DFT results

K₂Zn₂AsSb (P6̄m2)
functional: mBJ
hole mass (harmonic mean over directions): 0.213 m_e

wurtzite cadmium monoxide (P6₃mc), +4.5% biaxial (101̄0) strain at constant perpendicular cell length
functional: PBEsol
calculated band gap: 0.00 eV
experimental value: CdO (Fm-3m): optical gap 2.29 eV (polycrystal, direct, Burstein-shifted, electron concentration 0.9 to 1.6e20 cm-3, photocurrent quantum yield spectra)

Cu₂CrScO₄ (C2/m)
functional: PBEsol
bulk modulus: 159 GPa

TiMoCu (P4/nmm), +0.75% biaxial strain in the (100) plane
functional: TASK
density of states within about 0.2 eV of the Fermi level: 0.459 states/eV per atom

Sc₃In₃Ga₂N₈ (P2/m), +2.4% biaxial (010) strain at constant perpendicular cell length
functional: PBEsol
remark: without LO-TO splitting
top optical phonon: 587 cm-1

Sn3Ge5 (P-43m)
functional: PET-MAD-S 1.6 (machine-learned potential)
remark: metallic, and in good metals electrons carry most of the heat; the lattice part leaves out scattering by electrons, so may be too high
mean lattice thermal conductivity at 300 K: 18.66 W/(m K)
mean lattice thermal conductivity at 300 K with a single isotope of each element: 19.74 W/(m K)

TiNbP2 (P-3m1)
functional: PBEsol+SOC
energy of formation: -1.08 eV/atom

Zn3Y (Pm-3m)
functional: PET-MAD-S 1.6 (machine-learned potential)
lowest optical phonon at the zone centre (negative if imaginary): 34.11 cm⁻¹

MgSc₃Ir₂ (P4/mmm)
functional: HSE06
volume: 19.5 Å³/atom

CaAgAsO₄ (I4̄)
functional: PBEsol
calculated smallest direct gap: 1.959 eV

BaLaZn₂Si₂ (C2/m)
functional: HSE06
density of states within about 0.4 eV of the Fermi level: 0.427 states/eV per atom

TaMoS3Te (P3m1)
functional: HSE06+D3(BJ)
energy of formation: -0.89 eV/atom

RuPt₅ (Cmmm)
functional: r2SCAN+rVV10
energy of formation: 0.02 eV/atom

Cs₂SrMg₂S₄ (C2/m)
functional: HSE06
lattice constant a: 16.36 Å
lattice constant b: 4.253 Å
lattice constant c: 8.208 Å
density: 3.264 g/cm³
mean distance to the nearest neighbour: 2.739 Å
β of the conventional cell: 109.1 °

RbAgHfF₆ (P312)
functional: EV93
mean electron mass: 0.70 m_e

In₄Ga₂As₃Sb₃ (P3m1)
functional: r²SCAN
lowest optical phonon at the zone centre (negative if imaginary): 25.66 cm⁻¹

MgMoO₄ (magnesium molybdate) (I4₁/a)
functional: PET-MAD-S 1.6 (machine-learned potential)
elastic constant C11: 198.7 GPa
elastic constant C12: 118.3 GPa
elastic constant C13: 73.39 GPa
elastic constant C33: 112.3 GPa
elastic constant C44: 16.26 GPa

V₂Rh₃ (Immm)
functional: PBEsol
remark: without LO-TO splitting
top optical phonon: 263 cm-1

Ti₂Ta₂Mn (Fmmm)
functional: HSE12s
density of states within about 0.4 eV of the Fermi level: 0.662 states/eV per atom

ScBi₂AsSe₄Te₂ (Cm)
functional: r2SCAN+rVV10
remark: doubtful: it includes the strain energy of another functional's geometry
energy of formation: -0.60 eV/atom

Sr₂ZnBiAs (Cmc2₁)
functional: r²SCAN
remark: without LO-TO splitting
top optical phonon: 225 cm-1

Ca4SbCl5 (Immm)
functional: GW (G0W0 from r2SCAN)
calculated smallest direct gap: 3.051 eV

ZrAg₃ (P6₃/mmc)
functional: PBEsol
density of states within about 0.2 eV of the Fermi level: 0.838 states/eV per atom
shear modulus (Hill average): 18.47 GPa
Young's modulus (Hill average): 52.76 GPa
elastic constant C11: 137.7 GPa
elastic constant C12: 132.3 GPa
elastic constant C13: 86.85 GPa

RuAuF₆ (R3̄)
functional: PBEsol
remark: not the ground state
net moment: 0.37 μB/atom